Within DFT-PBEsol, a (111) superlattice of rock-salt MgO and CaO (2 and 2 cation planes in turn, stress-free) (remark: not checked against measurements) is found to have an energy relative to 0.5 rock-salt MgO + 0.5 rock-salt CaO of 159.9 meV per formula unit.